Calculated properties

DFT (PBEsol) run on CdZn2SSe2 (Cm, no. 8), uniaxially strained by +3% along [100], zero transverse strain (remark: doubtful) finished: static k value = 11